gas-phase bond fission of SeCl(NCO) yielding Se(NCO) + Cl by B2GP-PLYP-D3(BJ)//ωB97X-D3(BJ) (remark: not checked against measurements) => bond strength (BDE, 0 K) 2.41 eV